Crystal & Space group & Theory & Remark & ΔE_mix vs. Fm-3m NaCl and Fm-3m NaI [meV atom⁻¹] \\
\hline
Na4ICl3 & Pm-3m & PW91 & doubtful: it includes the strain energy of another functional's geometry & 51.85 \\